First-principles data

With HSE06-D3(BJ) on r2SCAN+rVV10 geometries, we obtain for a bilayer of PtSSe (Se-Pt-S from the bottom) on H-MoTe2 midway between AbA BcA and AbA CaB stacking (sites lettered from the bottom, anions in capitals, strained to a common lattice) (remark: not checked against measurements; sensitive to the layer spacing, which this method didn't relax) an energy relative to AbA BcA stacking of 45.18 meV per unit cell.